1. Co at the Ir(111)/β-Si3N4(0001) coincidence interface, one solute atom per 1.60 nm², matched at 25:3 surface cells, rotated by 30°, Si3N4 strained by 3.2% and 3.2%: GGA-PBEsol (remark: not checked against measurements; an idealized interface, with no sites tried inside the Si3N4) minimum segregation energy over all sites, relative to a substitutional site in bulk Ir (negative if bound) -0.35 eV